Calculated properties

| Crystal | Symmetry | System | Theory | Remark | Result |
|---|---|---|---|---|---|
| amorphous ternary oxide containing gallium and zinc in a mole ratio of 1 to 2 | - | Zn atom (bonded to 4 O; 3.24 Å from the defect) at an O vacancy holding one H (charge -1; as H on metal; the missing O was bonded to 4 Zn; nearest metals Zn at 1.7 Å, Zn at 2.0 Å, Zn at 2.3 Å, Zn at 2.7 Å and Zn at 3.3 Å) | HSE06 on r2SCAN geometries | such values missed their lab check; a learned potential made the glass; it may ionize in a larger cell; metals trap two of the electrons, and in HSE06 such forms are almost never as stable as charge +1; includes a lasting rearrangement of the glass | nuclear quadrupole coupling constant C_Q of ⁶⁷Zn 28.9 MHz |
| amorphous multicomponent oxide with In, Ga and Zn cations in a mole ratio of 2:1:2 | - | O atom (bonded to 3 In and 1 Zn at 2.09 to 2.34 Å), quenched sample no. 5, free of defects | r2SCAN | such values missed their lab check; a learned potential made the glass | oxygen-17 quadrupolar coupling C_Q 2.59 MHz; η (EFG) 0.79 |
| gaseous Zn(OH)(iPr-amd) | - | name: (N,N'-diisopropylacetamidinato)(hydroxo)zinc | binary-encounter-Bethe (BEB) theory on G0W0 levels//ωB97X-D3(BJ) | not checked against measurements | total cross section for ionization by electron impact at 8 eV 0.0169 Å²; total cross section for ionization by electron impact at 10 eV 0.363 Å²; total cross section for ionization by electron impact at 12 eV 1.21 Å²; total cross section for ionization by electron impact at 15 eV 3.98 Å²; total cross section for ionization by electron impact at 20 eV 10.4 Å²; total cross section for ionization by electron impact at 30 eV 20.0 Å² |
| amorphous-phase In2O3 | - | In atom (bonded to 5 O; 2.22 Å from the defect) at an O vacancy (charge +2; the missing O was bonded to 3 In; nearest metals In at 2.2 Å, In at 2.3 Å, In at 2.4 Å, In at 3.1 Å and In at 3.2 Å) | LAK on r2SCAN geometries | such values missed their lab check, which had only other elements; a learned potential made the glass | ¹¹⁵In quadrupolar coupling constant C_Q -180 MHz |
| Al(CH3)3 adsorbed on Rh(211) precovered with 7.5 CH3 per nm² | - | 1.07 nm² cell | rev-vdW-DF2 | this method missed its lab check on clean surfaces; an adsorbed state may be short-lived; it may split as it lands; it binds differently on the clean surface | adsorption energy relative to that on the clean surface (positive = destabilized) 1.88 eV |
| Re | P63/mmc | Au on Re's site at the I2 stacking fault on (0001) | PBEsol on r2SCAN geometries | not checked against measurements | E_seg at the site nearest the fault plane, negative for binding 0.211 eV; segregation energy at the lowest-energy site near the fault (negative = bound) 0.034 eV |
| Ta(110) at a terrace loading of 3.3 Cl/nm² | - | etch step *TaOCl + *Cl → TaOCl2(g) (the Ta is an adatom, and takes Cl from the terrace), cell area 1.23 nm² | r2SCAN+rVV10 | not checked against measurements; a higher saddle may lie on the way | ΔE‡ 0.88 eV; ETS − E_products(ads) 0.21 eV |
| Ge(100)-(2×1), with one OH and one H on each dimer, and every OH on the same side of the row | - | etch step (*Ge)2(*GeH)Ge(OH) + HF(g) → (*Ge)2(*GeH)GeF + H2O(g) (HF replacing OH), at the Ge that starts bonded to O at 1.80, Ge at 2.44, Ge at 2.45 and Ge at 2.52 Å, whose 1.80 Å bond breaks, 1.28 nm² cell | transition-state theory on HSE06-D3(BJ)//r2SCAN+rVV10 with a CCSD(T) cluster correction | r2SCAN+rVV10 missed its lab check on barriers | base-10 logarithm of the reaction rate in s⁻¹ per unoccupied site, starting from the gaseous reactant at 1 Torr and 250 °C 0.6; base-10 logarithm of the reaction rate in s⁻¹ per unoccupied site, starting from the gaseous reactant at 1 Torr and 600 °C 1.1; log10 of the rate constant in s⁻¹ for reaction from the adsorbed state at 25 °C -0.8; log10 of the rate constant in s⁻¹ for reaction from the adsorbed state at 250 °C 4.7; log10 of the rate constant in s⁻¹ for reaction from the adsorbed state at 600 °C 7.6 |
| the reaction Al(CH3CH(CH2)CH3)I* → AlI* + CH3CH(CH2)CH3* on Al/Cu-terminated η2-CuAl(001) (axes b < c < a) | - | - | harmonic transition-state theory on r2SCAN+rVV10//rev-vdW-DF2 | the same calculation in rev-vdW-DF2 missed its lab check on barriers | log10 of the rate constant of the forward reaction in s⁻¹ at 200 °C 5.8; log10 of the rate constant of the forward reaction in s⁻¹ at 300 °C 6.9; log10 of the rate constant of the forward reaction in s⁻¹ at 400 °C 7.7; log10 of the reverse rate coefficient in s⁻¹ per surface site at 300 °C, for unit coverages of the reacting species 6.3 |
| amorphous ternary oxide containing gallium and zinc in a mole ratio of 1 to 5 | - | O atom (bonded to 1 Ga and 2 Zn; 3.04 Å from the defect) at an O vacancy (charge +2; the missing O was bonded to 1 Ga and 3 Zn; nearest metals Zn at 2.3 Å, Zn at 2.4 Å, Zn at 2.5 Å, Ga at 3.1 Å and Zn at 3.4 Å) | r2SCAN | not checked against measurements; a learned potential made the glass; includes a lasting rearrangement of the glass; without the cell's charged background, about 0.2 eV higher per unit of positive charge; with the core hole its sign may differ | initial-state O 1s binding energy relative to the average for oxygen in the defect-free film -0.05 eV; change in the atom's initial-state O 1s binding energy on introducing the defect 0.24 eV |
| amorphous ternary oxide containing indium and zinc in a mole ratio of 1 to 5 | - | In atom (bonded to 5 O; to 6 O without the defect; 2.29 Å from the defect) at an O vacancy (charge 0; the missing O was bonded to 2 In and 2 Zn; nearest metals Zn at 1.7 Å, In at 1.9 Å, In at 2.3 Å, Zn at 2.3 Å and Zn at 2.9 Å) | r2SCAN | such values missed their lab check, which had only other elements; a learned potential made the glass; it may ionize in a larger cell | ¹¹⁵In quadrupolar coupling constant C_Q 145 MHz; η (EFG) 0.84 |
| bare TiO2(110) in the rutile structure | - | ordered monolayer of the phosphonic acid C11H25O3P (R-PO(OH)2 → RPO3H* + H*, R = undecyl, H* on a surface anion), 3.49 molecules/nm², 2 per cell | optB88-vdW on rev-vdW-DF2 geometries | this kind of calculation missed its lab check; sensitive to the slab's thickness; such changes were mostly too negative; protons moved, so the layer isn't quite the equation's product | work function shift relative to the uncoated surface, from the vacuum potential step in the absence of band bending -1.41 eV |
| amorphous SiOₓ with x = 1.75 (modelled as Si40O70) | - | reaction Si-Si + NH3 → Si-NH2 + H-Si of one molecule with one Si-Si bond, at one 2.35 Å bond picked as typical, with the attacked Si bonded to 3 O and 1 Si, and the leaving Si to 3 O and 1 Si at angles of 102°, 103° and 132° to the bond, with the molecule beside it, before it reacts | r2SCAN+rVV10 | the glass is a bond-switching model | Bader charge on Si at the site of attack 2.42 e; q_Bader(leaving Si) 2.48 e; partial charge (Bader) on the molecule's N -1.21 e; QTAIM charge of the transferred H atom 0.40 e |
| a single In adatom at an A step (with a square microfacet) of Al(111) | - | - | transition-state theory on r2SCAN+rVV10 | this method missed its lab check on barriers; the prefactor is assumed, and may be tenfold off | interlayer mass-transport rate per path, exchange mechanism, downward, at 25 °C 4.4e+08 s⁻¹; interlayer mass-transport rate per path, exchange mechanism, downward, at 100 °C 2.1e+09 s⁻¹; interlayer mass-transport rate per path, exchange mechanism, downward, at 250 °C 1.2e+10 s⁻¹; interlayer mass-transport rate per path, exchange mechanism, downward, at 400 °C 3.2e+10 s⁻¹ |
| cubic boron nitride | - | vanadium incorporated on the boron sublattice, charge +1, spin 1/2, about D2d symmetry, nucleus: B with 4 N at 1.54 to 1.57 Å, 2.62 Å from the atom with the most spin, mean of 4 alike | r2SCAN on HSE06 geometries | in a test radical the isotropic part was over 25% off the all-electron value | isotropic hyperfine parameter a for ¹¹B 0.10 MHz; b(¹¹B) (A∥ = a + 2b) 1.24 MHz |
| elementary step SiH4* → SiH3* + H* on the Si termination of TaSi2(10-12) at 7.9 nm⁻² Br precoverage | - | A = 1.53 nm² | RPBE//rev-vdW-DF2 | the surface itself rearranges; it may split as it lands; the layer has a lower arrangement that the search missed; the layer rearranges into a higher form than its reference, and a lower one may exist; may include a further rebuilding of the surface; getting through the layer probably has a higher barrier; the reactant is unbound in this method, so this means little | energy barrier for the surface reaction from the adsorbed initial state 1.74 eV |
| CH3CH2OH* → CH2CH2OH* + H* on Ir(111) with 2.5 nm⁻² of preadsorbed N,N'-dimethylacetamidinate | - | 1.61 nm² cell, Me-amd: N,N'-dimethylacetamidinate | harmonic transition-state theory on optB88-vdW//rev-vdW-DF2 | the same calculation in rev-vdW-DF2 missed its lab check on clean surfaces' barriers; any barrier to entering the layer is left out | log10 of the unblocked reaction probability per gas-surface encounter at 300 °C (no blocking by the layer) -5.7 |
| rhombohedral antimony(III) telluride | R-3m | boron incorporated on the tellurium sublattice, Wyckoff position 6c, coordinated by 3 Sb at an average distance of 3.00 Å, most favourable growth conditions, Δμ_B = 0 eV and Δμ_Te = -0.22 eV relative to the elemental phases | r2SCAN+rVV10 with HSE06 band edges | an unsure finite-size correction; not checked against measurements | ΔEf(q = +1) with the Fermi energy at the VBM 3.23 eV; ΔEf(q = -1) with the Fermi energy at the VBM 2.65 eV; defect formation energy at mid-gap 2.44 eV |
| OH⁻ attack on the SiH(OH)-SiH2 Si-Si bond of the ring SiH(OH)(SiH2)5 in water (cluster model of amorphous Si) | - | 3 extra explicit H2O, [etchant] = 1 M, associative pathway | ωB97M-V/SMD//B3LYP-D4 | this method missed its lab check | gas-phase electronic contribution to the activation free energy at 25 °C 26.8 kJ mol⁻¹; implicit solvation contribution to the free energy barrier at 25 °C 20.8 kJ mol⁻¹; zero-point correction to the Gibbs free energy barrier at 25 °C 0.4 kJ mol⁻¹; thermal correction to ΔH‡ at 25 °C (ZPE not included) -4.5 kJ mol⁻¹; entropic contribution (−TΔS‡) to the Gibbs free energy of activation at 25 °C 10.4 kJ mol⁻¹ |
| vitreous Hf2Si2O5N2 | - | reaction Si-O + H2 → Si-H + H-O of one molecule with one Si-O bond, at one 1.59 Å bond picked as typical, with the attacked Si bonded to 2 O and 2 N, and the leaving O to 1 Si and 1 Hf at an angle of 171° to the bond, with the molecule beside it, before it reacts | r2SCAN+rVV10 | a learned potential made the glass | Si–O distance (attacked atom to leaving atom) 1.59 Å; distance between the attacked Si and the attacking H of the molecule 4.98 Å; d(H_attacking–H_transferred) 0.76 Å; distance d(O–H) between the leaving and transferred atoms 3.68 Å |
| elementary step SiH2I2* → SiHI2* + H* on the Si termination of NiSi2(111) at 15.6 nm⁻² Ni precoverage | - | A = 1.15 nm² | r2SCAN+rVV10//rev-vdW-DF2 | not checked against measurements; an adsorbed state may be short-lived; it may split as it lands | ΔrE for separately adsorbed species -0.09 eV |
| rutile stannic oxide | - | aluminum incorporated on the tin sublattice, spin magnetic moments of 1 and 0 μB in charge states 0 and -1, respectively | HISS | such values missed their lab check | emission linewidth at 0 K for electron capture by the 0 charge state 0.57 eV |
| cadmium selenide | F-43m | [110] tensile deformation with full transverse and shear relaxation | HSE06 on r2SCAN geometries | the same calculation in r2SCAN missed its lab check | ideal strength in tension, estimated at the strain where the r2SCAN stress peaks 6.35 GPa |
| amorphous multicomponent oxide with In, Ga and Zn cations in a mole ratio of 1:2:1 | - | O atom (bonded to 1 Ga and 3 Zn; 3.53 Å from the defect) at an O vacancy with one H 2.4 Å away (charge -1; as H on metal; the missing O was bonded to 3 Ga; the metals nearest to the vacant site are Ga at 1.4 Å, Zn at 2.0 Å, Ga at 2.3 Å, Zn at 3.0 Å and Ga at 3.2 Å) | r2SCAN | not checked against measurements; a learned potential made the glass; metals trap two of the electrons, and in HSE06 such forms are almost never as stable as charge +1; without the cell's charged background, about 0.2 eV higher per unit of positive charge; with the core hole its sign may differ | initial-state O 1s binding energy relative to the average for oxygen in the defect-free film -0.42 eV; change in the atom's initial-state O 1s binding energy on introducing the defect -0.05 eV |